First-principles data

1. MgScSi2 in P4/mmm, on the lattice of MgScGe2: GGA-PBEsol (remark: doubtful) mean Fermi velocity ⟨v_F⟩ 6.056 10⁵ m/s